Simulation summary

compound	symmetry	case	observed	method	remark	result
Hg₄SSe₂Te	Cm	-	-	PET-OMat-S (machine-learned potential)	without LO-TO splitting	highest phonon wavenumber at q = 0 (without LO–TO splitting) 327 cm^-1
Cd₄RbP₃	R3̄m	-	-	DFT-PBEsol	-	V/N 24 Å³ per atom
HfTiOs2As2	Amm2	+1% biaxial strain in the (100) plane	-	RPBE	-	calculated band gap 0.0 eV
AlBN2	P3m1	-4.5% biaxial strain in the (0001) plane	-	PET-MAD-S 1.6 (machine-learned potential)	-	E_strained − E_unstrained 72.64 meV/atom; mean biaxial stress (tension positive) -34.69 GPa
Co₃Mn₃B₄O₁₂	R3	-	-	PBE+U	-	V/N 12 Å³ per atom
Y2ScInN4	P2/m	-0.5% biaxial strain in the (010) plane	-	DFT-PBEsol	-	unit cell dimension a 5.715 Å; cell length b 3.354 Å; unit-cell parameter c 5.789 Å; density 6.285 g/cm3; average nearest-neighbor distance ⟨dNN⟩ 2.323 Å; minimum first-shell coordination distance d_min of In 2.341 Å
FeSi-type manganese silicide	-	+2% [110] uniaxial strain	unstrained MnSi (P213): band gap = 0 eV (a metal, no gap)	DFT-PBEsol	-	calculated band gap 0.0 eV
Heusler FeCo₂Ge	Fm3̄m	-	-	WC	-	average Fermi velocity 2.587 10⁵ m/s; maximum local spin moment 2.763 μB
MnVRbO₆	Imma	-	-	HSEsol	-	maximum local spin moment 2.200 μB
LaYO3	P3m1	-	-	optB88-vdW	-	V/N 15 Å³ per atom
HfTi3O8	C222	+1.5% biaxial strain in the (100) plane	-	DFT-PBEsol	-	unit cell dimension a 5.319 Å; cell length b 10.00 Å; unit-cell parameter c 5.500 Å; density 5.109 g/cm3; average nearest-neighbor distance ⟨dNN⟩ 1.944 Å; minimum first-shell coordination distance d_min of O 1.916 Å
Al₂CTe	R3m	shear strain of +3% between the [11̄00] and [0001] directions	-	DFT-PBEsol	-	average nearest-neighbor distance ⟨dNN⟩ 2.141 Å; minimum first-shell coordination distance d_min of Al 1.934 Å; largest Al–ligand distance in the first coordination shell 2.112 Å